| compound | system | functional | remark | result |
|---|---|---|---|---|
| Si0.5Ge0.5(100)-(2×1), with one F on each dimer atom | etch step (*Ge)GeF3 + F(g) → *Ge• + GeF4(g) (F• breaking the last Ge-Ge back bond; once the site has reacted with 2 F2), A = 1.22 nm² per surface cell | RPBE//r2SCAN+rVV10 | r2SCAN+rVV10 missed its lab check on barriers; no saddle was found; one random arrangement of the alloy; other bonds change too; semilocal DFT tends to lower or remove radicals' barriers | overall energy barrier, desorption included (largest energy rise from any state to any later state) 0.00 eV |
| inward diffusion of O at the Co/Si-terminated CoSi(100) surface | the most weakly bound atom of an adsorbed layer of 10.3 O atoms/nm² (8 per cell), with the others left on the surface, from its most stable site on the surface to that up to 2.15 Å deep | r2SCAN+rVV10 on rescaled rev-vdW-DF2 geometries | not checked against measurements; the slab may have a lower magnetic state; metastable, as a structure with a displaced host atom lies lower; the highest saddle may be that of a move along the surface; the saddle leads to a state with another adatom moved | effective barrier for the overall process, ZPE not included 1.65 eV |
| N ingress at the Al-terminated (100) face of NiAl | 4.5 N/nm² (3/cell), weakest-bound adatom, surface → subsurface (≤ 2.15 Å deep), most stable site of each, rest on the surface | rev-vdW-DF2 | not checked against measurements | effective barrier for the overall process, ZPE not included 1.71 eV; ZPE-corrected barrier minus uncorrected barrier -0.01 eV; frequency factor at 300 °C 5.6e+12 s⁻¹ |
| fluorinated β-phase Ga2O3(010) with 11.6 F per square nanometre | ligand transfer F* + Al(CH3)3 → CH3* + AlF(CH3)2, which hands CH3 to a top Ga atom (originally bonded to 3 F and 2 O), A = 1.37 nm² per surface cell | HSE06-D3(BJ)//r2SCAN+rVV10 | r2SCAN+rVV10 missed its lab check on barriers; a bond has opened before the start, over an unknown barrier; a more strongly bound state lies off this path; the saddle may be that of another motion; the surface is metastable, as it has a lower form | overall energy barrier, desorption included (largest energy rise from any state to any later state) 1.54 eV |
| (10-10) surface of AlN with one NH2 group on each outermost aluminum atom and one hydrogen atom on each outermost nitrogen atom | reaction N-H* + Ti(NMe2)4 → N-Ti(NMe2)3* + HNMe2 (first ligand exchange), lateral cell size 0.93 nm² | rev-vdW-DF2//r2SCAN+rVV10 | r2SCAN+rVV10 missed its lab check on barriers; other bonds change too; the path ends above the lowest product, and the step's own rise may be far lower | overall activation energy (maximum energy increase from any state to any later state, including desorption) 1.35 eV |
| inward H diffusion at the FM Ni(111) surface | 14.7 H/nm² (7/cell), weakest-bound adatom, surface → subsurface (≤ 2.15 Å deep), most stable site of each, rest on the surface | RPBE on rescaled rev-vdW-DF2 geometries | not checked against measurements; the saddle leads to a state with another adatom moved | effective barrier for the overall process, ZPE not included 0.63 eV |
| outward diffusion of P at the Si-terminated PtSi(011) surface | axes b < a < c, 1.3 P atoms/nm², from its most stable site up to 2.37 Å deep to that on the surface | RPBE on rescaled rev-vdW-DF2 geometries | not checked against measurements; metastable, as a structure with a displaced host atom lies over 1 eV lower; the saddle leads to a state with a displaced host atom | effective barrier for the overall process, ZPE not included 0.29 eV |
| hydrogen-terminated Si(001)-2×1 surface, in-plane strain −1.5% (positive = tensile) | reaction H* + H* → H2(g) (recombinative desorption; both atoms leave one Si atom) with both atoms from the first of two neighbouring top atoms that aren't dimerised (SiH-H and SiH-H), lateral cell area of 2.29 nm² | ωB97M-V//r2SCAN+rVV10 with a CCSD(T) cluster correction | r2SCAN+rVV10 missed its lab check on barriers; a higher saddle may lie on the way; includes a rearrangement after desorption | overall activation energy, largest rise from any state to a later one, with desorption included 2.12 eV |